Simulation summary

Calculations on Al2Mg2Te2S3 (P-3m1) with r²SCAN yield a bulk modulus of 26 GPa.